Simulation summary

tetragonal cerium disilicide (CeSi2) (space group #141) by GGA-PBEsol → density of states within about 0.2 eV of the Fermi energy 1.594 states/eV per atom
tetragonal Ti4TaC5 (space group #87), using the Zr4TaC5 cell parameters by LDA → density of states within about 0.2 eV of the Fermi energy 0.286 states/eV per atom
Mn2Ga2Si (space group P-3m1), -3% biaxial strain in the (0001) plane by r²SCAN → density of states within about 0.2 eV of the Fermi energy 0.416 states/eV per atom, spin polarisation near the Fermi level -27.95 %, maximum spin magnetic moment on a single atom 2.408 Bohr magnetons
cubic WIrNi4 (space group #216), biaxially strained by -1.5% in the (001) plane by HSE06 → density of states within about 0.2 eV of the Fermi energy 0.375 states/eV per atom
orthorhombic Ta5Ni (space group #65) by SCAN → density of states within about 0.2 eV of the Fermi energy 0.909 states/eV per atom
orthorhombic CuSnZn2O4 (space group #25) by r2SCAN+rVV10 → density of states within about 0.2 eV of the Fermi energy 0.175 states/eV per atom, spin polarisation near the Fermi level -97.85 %, maximum spin magnetic moment on a single atom 0.654 Bohr magnetons
trigonal ordered SbGaS0.5Se2.5 (space group #164), +0.5% uniaxial deformation along [11-20] by PBEsol+D3(BJ) → density of states within about 0.2 eV of the Fermi energy 0.178 states/eV per atom
cubic TaCo (space group #221), biaxially strained by -1% in the (001) plane by LDA (remark: not the ground state) → density of states within about 0.2 eV of the Fermi energy 1.457 states/eV per atom, mean Fermi speed 3.686 10⁵ m/s, maximum spin magnetic moment on a single atom 0.000 Bohr magnetons
monoclinic Al3S4 (space group #12) by r²SCAN → density of states within about 0.2 eV of the Fermi energy 0.158 states/eV per atom
Ti2CoPt2CuAl2 (space group P-4m2), +3% shear strain between [001] and [100] by r²SCAN (remark: not the ground state) → density of states within about 0.2 eV of the Fermi energy 0.277 states/eV per atom, spin polarisation near the Fermi level 11.47 %, maximum spin magnetic moment on a single atom 1.710 Bohr magnetons
TaPd5Zn4 (space group P4/mmm) by GGA-PBEsol → density of states within about 0.2 eV of the Fermi energy 0.324 states/eV per atom, Voigt–Reuss–Hill shear modulus 71.86 GPa, aggregate Young's modulus Y (VRH) 190.0 GPa, stiffness matrix element C11 294.0 GPa, stiffness matrix element C12 96.65 GPa, stiffness matrix element C13 151.6 GPa
orthorhombic Ta3Co5 (space group #65) by LDA (VWN) → density of states within about 0.2 eV of the Fermi energy 0.931 states/eV per atom
tetragonal ScZr4TiPb4 (space group #83) by HSE06 → density of states within about 0.2 eV of the Fermi energy 0.653 states/eV per atom, Voigt–Reuss–Hill shear modulus 52.83 GPa, aggregate Young's modulus Y (VRH) 134.9 GPa, stiffness matrix element C11 162.0 GPa, stiffness matrix element C12 73.83 GPa, stiffness matrix element C13 71.44 GPa
tetragonal ordered YSe0.8S0.2 (space group #139) by HSE06 → density of states within about 0.2 eV of the Fermi energy 0.413 states/eV per atom
monoclinic Sr3In2Ge4 (space group #12) by GGA-PBEsol → density of states within about 0.2 eV of the Fermi energy 0.154 states/eV per atom
Fe7Pd (space group Pmmm) by HSE06 → density of states within about 0.2 eV of the Fermi energy 0.362 states/eV per atom, spin polarisation near the Fermi level -43.33 %, maximum spin magnetic moment on a single atom 3.248 Bohr magnetons
PtCuAl2 (space group Cmme) by HSE06 → density of states within about 0.2 eV of the Fermi energy 0.177 states/eV per atom
tetragonal CsCd4Bi3 (space group #123), using the RbCd4Bi3 cell parameters by GGA-PBEsol → density of states within about 0.2 eV of the Fermi energy 0.214 states/eV per atom
tetragonal Zr3MoC4 (space group #139) by MS1 → density of states within about 0.2 eV of the Fermi energy 0.347 states/eV per atom
rhombohedral PbSb3 (space group #166) by GGA-PBEsol → density of states within about 0.2 eV of the Fermi energy 0.313 states/eV per atom
W2Ru5 (space group R-3m), +1.2% biaxial strain in the (0001) plane by HSE06 → density of states within about 0.2 eV of the Fermi energy 0.822 states/eV per atom, energy difference ΔE with respect to the unstrained lattice 7.063 meV atom⁻¹, average in-plane stress (tensile positive) 6.875 GPa
W2NbS5Te (space group P3m1) by GFN1-xTB (tight binding) → density of states within about 0.2 eV of the Fermi energy 0.528 states/eV per atom, Voigt–Reuss–Hill shear modulus 28.60 GPa, aggregate Young's modulus Y (VRH) 75.14 GPa, stiffness matrix element C11 170.2 GPa, stiffness matrix element C12 33.03 GPa, stiffness matrix element C13 21.21 GPa
tetragonal Ti3In (space group #123) by r²SCAN → density of states within about 0.2 eV of the Fermi energy 1.282 states/eV per atom
tetragonal CdSc2Ni (space group #123) by r²SCAN → density of states within about 0.2 eV of the Fermi energy 0.669 states/eV per atom, mean Fermi speed 4.605 10⁵ m/s
monoclinic WMo2Te6 (space group #12) by MS-PBEl → density of states within about 0.2 eV of the Fermi energy 0.546 states/eV per atom
tetragonal W2AuAl (space group #139) by GW (G₀W₀@PBE) → density of states within about 0.2 eV of the Fermi energy 0.592 states/eV per atom, mean Fermi speed 4.485 10⁵ m/s
tetragonal Ta4Pt5Pd (space group #123), +1.5% uniaxial deformation along [100] by r²SCAN → density of states within about 0.2 eV of the Fermi energy 0.620 states/eV per atom, uniaxial stress (tension positive) 4.385 GPa
tetragonal MoCo4Al5 (space group #123) by WC → density of states within about 0.2 eV of the Fermi energy 0.654 states/eV per atom
tetragonal TaRhAu (space group #107), biaxially strained by -2.4% in the (001) plane by GGA-PBEsol → density of states within about 0.2 eV of the Fermi energy 0.609 states/eV per atom, mean Fermi speed 3.681 10⁵ m/s, energy difference ΔE with respect to the unstrained lattice 23.15 meV atom⁻¹, average in-plane stress (tensile positive) -9.579 GPa
tetragonal Hf8Ni (space group #139), using the Ta8Ni cell parameters by r²SCAN → density of states within about 0.2 eV of the Fermi energy 1.193 states/eV per atom
tetragonal Ti5Mo4Ir (space group #123) by r2SCAN+rVV10 → density of states within about 0.2 eV of the Fermi energy 1.251 states/eV per atom
tetragonal Au8Ag (space group #139) by GGA-PBEsol → density of states within about 0.2 eV of the Fermi energy 0.270 states/eV per atom